Calculated properties

Calculations on an O atom (neighbours Ga at 1.89 Å (which has 5 O), Zn at 1.97 Å (4 O), Zn at 2.08 Å (5 O), In at 2.18 Å (5 O)) in a-InGaZnO (In:Ga:Zn = 1:1:2) (defect-free, melt-quenched sample 4, broadened by 1 eV, energy scale aligned to the experimental peak of ZnO) with r2SCAN with half a core hole (remark: not checked against measurements; a learned potential made the glass) yield an O K-edge XANES peak height (absolute cross section, peak 1 of 3) of 0.86 Mb, a X-ray absorption cross-section σ at the 2nd of 3 O K-edge peaks of 1.01 Mb and an O K-edge NEXAFS cross section at the 3rd of 3 maxima of 0.99 Mb.

With PBEsol at r2SCAN's lattice, we obtain for a F$_{C}$-P$_{C}$ pair in 4H-silicon carbide (4H polytype, charge 0, C1 symmetry, atom: the defect's F, with 1 Si as neighbours) (remark: the structure may be metastable in r2SCAN) an Einstein frequency along the stiffest axis (all other atoms fixed) of 643 cm-1.

With DFT-r2SCAN, we obtain for amorphous gallium zinc oxide (Ga:Zn = 5:1 in atomic ratio) with interstitial hydrogen (in charge state +1, bonded as H–O(Ga)2 with O–Ga distances 1.84, 1.89 Å, next O 1.41 Å from H) (remark: a learned potential made the glass; this method's wavenumbers just missed their lab check) a harmonic O-H stretching frequency of 2237 cm-1, an O-H bond length of 1.044 Å and a H Bader charge of 0.64 e.

With ωB97M-V/SMD//B3LYP-D4 with no outer waters, we obtain for the aqueous half-reaction [MoOF2(OH)2]⁻ + H2O + H⁺ + e⁻ ⇌ [MoF2(OH)3(H2O)]⁻ (remark: this method missed its lab check; the method's mean absolute error on like measurements is 0.49 V) a standard redox potential (vs. SHE) of -0.47 V.

Calculations on Cu$_{Ga}$ in gallium nitride (spin magnetic moments of 3 and 2 μB in charge states +1 and 0, respectively) with DD-r2SCAN (remark: such values missed their lab check) yield a vertical photoluminescence energy for electron capture at charge +1 of 2.80 eV, an E$_{opt}$ (vertical), electron photoionization to the conduction band from charge 0 of 3.52 eV, a vertical emission energy for radiative hole capture at charge state 0 of 0.17 eV and a Franck-Condon photoionization energy for hole release from charge +1 of 0.89 eV.

With HSE06 ΔSCF on r2SCAN geometries, we obtain for the O atom (of those within 4 Å) whose 1s level changes most at interstitial H (charge -1) in low-density non-crystalline InGaZnO$_4$ (mass density 5.53 g/cm³) (remark: not checked against measurements; a learned potential made the glass; without the cell's charged background, about 0.2 eV higher per unit of positive charge; some sites include a lasting rearrangement of the glass; most sites probably have a lower form) an O 1s XPS binding-energy shift from the element's mean in the defect-free film (31-site average) of -0.43 eV, a lowest O 1s core-level shift among 31 sites, relative to the mean O 1s binding energy of the defect-free film of -1.09 eV, an O 1s core-level binding energy shift relative to the O average in the defect-free film (maximum over 31 sites) of 0.16 eV, an average O 1s binding energy of the 3 sites bonded to 1 Ga and 2 Zn minus the average for O in the defect-free film of -0.43 eV, an average O 1s binding energy of the 4 sites bonded to 2 In and 1 Ga minus the average for O in the defect-free film of -0.50 eV and an O 1s core-level shift (CLS) averaged over the 4 sites with 2 In, 1 Ga and 1 Zn as bonded neighbours, referenced to the mean O binding energy in the defect-free film of -0.07 eV.

Calculations on a Ga atom (bonded to 5 O at 1.87 to 2.06 Å) in amorphous Ga2O3 (defect-free, quenched sample 2) with r2SCAN with semicore states (remark: such values missed their lab check; a learned potential made the glass) yield a quadrupole interaction constant C_Q of the ⁷¹Ga nucleus of 11.6 MHz.

Calculations on a free pair of neutral tin and platinum atoms (state: lowest found, energy reference: free atoms) with scalar-relativistic Hartree-Fock (remark: not checked against measurements) yield an energy relative to the separated atoms at R = 0.9 Å of 498.8 eV and an energy relative to the separated atoms at R = 1 Å of 317.8 eV.